{"formula": "Au7Sb", "sg": "Fm-3m", "xc": "r2SCAN meta-GGA", "density [g/cm³]": 16.84, "energy above competing phases [meV/atom]": 90, "cohesive energy [eV/atom]": 3.20, "states at Fermi level [per eV per atom]": 0.29}
{"formula": "Sn12Pd20La4H", "sg": "Pm", "case": "spin-restricted", "xc": "r2SCAN meta-GGA", "density [g/cm³]": 9.03, "cohesive energy [eV/atom]": 4.38, "states at Fermi level [per eV per atom]": 0.427}
{"formula": "Pt32O", "sg": "Pm-3m", "case": "no spin", "xc": "r2SCAN meta-GGA", "density [g/cm³]": 20.73, "cohesive energy [eV/atom]": 5.49, "states at Fermi level [per eV per atom]": 1.833}
{"formula": "Pd2ZrSi2", "sg": "I4/mmm", "xc": "r2SCAN meta-GGA", "density [g/cm³]": 7.57, "energy above competing phases [meV/atom]": 15, "cohesive energy [eV/atom]": 5.46, "states at Fermi level [per eV per atom]": 0.46}
{"formula": "CrCu2S4", "sg": "P-42m", "xc": "r2SCAN+rVV10", "density [g/cm³]": 3.67, "energy above competing phases [meV/atom]": 153, "cohesive energy [eV/atom]": 3.90}
{"formula": "Zr4GaSe8", "sg": "R-3m", "xc": "r2SCAN meta-GGA", "density [g/cm³]": 5.05, "energy above competing phases [meV/atom]": 37, "cohesive energy [eV/atom]": 4.95, "states at Fermi level [per eV per atom]": 0.36}
{"formula": "VMn8Y7Te8O48", "sg": "P-1", "xc": "r2SCAN+U", "density [g/cm³]": 5.47, "energy above competing phases [meV/atom]": 28}
{"formula": "α-AlF3", "case": "spin-restricted", "xc": "r2SCAN meta-GGA", "density [g/cm³]": 3.24, "cohesive energy [eV/atom]": 5.43, "experiment": "AlF3 (R-3c): density = 3.197 g/cm³ (293 K), cohesive energy = 2067.5 kJ/mol (298.15 K, enthalpy of atomisation at 298 K)"}
{"formula": "TlZnSm", "sg": "P6_3/mmc", "xc": "r2SCAN meta-GGA", "density [g/cm³]": 9.75, "energy above competing phases [meV/atom]": 48, "states at Fermi level [per eV per atom]": 0.43}
{"formula": "Zr4Sc2MgO12", "sg": "P-1", "xc": "r2SCAN meta-GGA", "density [g/cm³]": 5.07, "energy above competing phases [meV/atom]": 19, "cohesive energy [eV/atom]": 7.18}
{"formula": "InGe2Sb", "sg": "I-42d", "xc": "r2SCAN+rVV10", "density [g/cm³]": 5.51, "energy above competing phases [meV/atom]": 177, "cohesive energy [eV/atom]": 3.31, "states at Fermi level [per eV per atom]": 0.01}
{"formula": "PbPt3P", "sg": "P4/nmm", "xc": "r2SCAN meta-GGA", "density [g/cm³]": 15.05, "energy above competing phases [meV/atom]": 65, "cohesive energy [eV/atom]": 4.99, "states at Fermi level [per eV per atom]": 0.69}
{"formula": "Al8Ag12Rb4Cl", "sg": "Imm2", "case": "spin-restricted", "xc": "r2SCAN meta-GGA", "density [g/cm³]": 5.41, "cohesive energy [eV/atom]": 2.87, "states at Fermi level [per eV per atom]": 0.339}
{"formula": "SrCaZn2", "sg": "Pmc21", "xc": "r2SCAN meta-GGA", "density [g/cm³]": 3.71, "energy above competing phases [meV/atom]": 19, "cohesive energy [eV/atom]": 1.92, "states at Fermi level [per eV per atom]": 0.71}
{"formula": "Ga3MgCa", "sg": "I-4m2", "xc": "r2SCAN meta-GGA", "density [g/cm³]": 4.40, "energy above competing phases [meV/atom]": -10, "cohesive energy [eV/atom]": 2.90, "states at Fermi level [per eV per atom]": 0.21}
{"formula": "AlFe3Mn4", "sg": "Pmmm", "xc": "r2SCAN meta-GGA", "density [g/cm³]": 6.68, "energy above competing phases [meV/atom]": 81, "cohesive energy [eV/atom]": 3.83, "states at Fermi level [per eV per atom]": 0.49}
{"formula": "IrBi7Sb24S48", "sg": "P1", "xc": "r2SCAN+D4", "density [g/cm³]": 5.08, "energy above competing phases [meV/atom]": 42}
{"formula": "ErOHSe", "sg": "P2_1/m", "xc": "r2SCAN+rVV10", "density [g/cm³]": 6.85, "energy above competing phases [meV/atom]": -14}
{"formula": "ZnCdGeS4", "sg": "I-4", "xc": "r2SCAN meta-GGA", "density [g/cm³]": 4.02, "energy above competing phases [meV/atom]": 11, "cohesive energy [eV/atom]": 3.26}
{"formula": "Sc2SiTe", "sg": "R-3m", "xc": "r2SCAN meta-GGA", "density [g/cm³]": 4.40, "energy above competing phases [meV/atom]": 45, "cohesive energy [eV/atom]": 4.82, "states at Fermi level [per eV per atom]": 0.15}
{"formula": "In2SbSe", "sg": "I4_1/amd", "xc": "r2SCAN meta-GGA", "density [g/cm³]": 6.75, "energy above competing phases [meV/atom]": 104, "cohesive energy [eV/atom]": 2.83, "states at Fermi level [per eV per atom]": 0.27}
{"formula": "Mg7Tl5", "sg": "C2/m", "xc": "r2SCAN+rVV10", "density [g/cm³]": 6.95, "energy above competing phases [meV/atom]": 41, "cohesive energy [eV/atom]": 2.05, "states at Fermi level [per eV per atom]": 0.37}
{"formula": "CoCrP", "sg": "Pnma", "xc": "r2SCAN meta-GGA", "density [g/cm³]": 6.35, "cohesive energy [eV/atom]": 4.11, "states at Fermi level [per eV per atom]": 0.448}
{"formula": "MoB", "sg": "P-6m2", "xc": "r2SCAN meta-GGA", "density [g/cm³]": 7.81, "cohesive energy [eV/atom]": 5.82, "states at Fermi level [per eV per atom]": 0.853, "experiment": "MoB (α, tetragonal, I41/amd): density = 8.77 g/cm³ (theoretical density)"}
{"formula": "ZnK2Se2", "sg": "Ibam", "xc": "r2SCAN meta-GGA", "density [g/cm³]": 3.40, "energy above competing phases [meV/atom]": -48, "cohesive energy [eV/atom]": 2.88}
{"formula": "RuLaSi3", "sg": "I4mm", "xc": "DFT (PBEsol)", "density [g/cm³]": 6.08, "energy above competing phases [meV/atom]": -14, "states at Fermi level [per eV per atom]": 0.38}
{"formula": "InNb3O9", "sg": "P21", "xc": "r2SCAN meta-GGA", "density [g/cm³]": 5.26, "energy above competing phases [meV/atom]": 86, "cohesive energy [eV/atom]": 6.26}
{"formula": "ordered BeGe0.5Si0.5N2", "sg": "I-4", "xc": "r2SCAN+rVV10", "density [g/cm³]": 4.15, "energy above competing phases [meV/atom]": 7, "cohesive energy [eV/atom]": 5.60}
{"formula": "Zr5N2", "sg": "C2/c", "xc": "r2SCAN meta-GGA", "density [g/cm³]": 6.62, "energy above competing phases [meV/atom]": 17, "cohesive energy [eV/atom]": 6.60, "states at Fermi level [per eV per atom]": 0.58}
{"formula": "Sn8Be16PtGe7As32", "sg": "P2", "xc": "r2SCAN meta-GGA", "density [g/cm³]": 5.20, "energy above competing phases [meV/atom]": 47, "cohesive energy [eV/atom]": 3.52, "states at Fermi level [per eV per atom]": 0.09}
{"formula": "Ti32BN40", "sg": "P1", "case": "spin-restricted", "xc": "r2SCAN meta-GGA", "density [g/cm³]": 4.75, "cohesive energy [eV/atom]": 6.48, "states at Fermi level [per eV per atom]": 0.226}
{"formula": "Co2MnSn", "sg": "Fm-3m", "xc": "r2SCAN meta-GGA", "density [g/cm³]": 9.18, "energy above competing phases [meV/atom]": -14, "cohesive energy [eV/atom]": 4.09, "states at Fermi level [per eV per atom]": 0.39}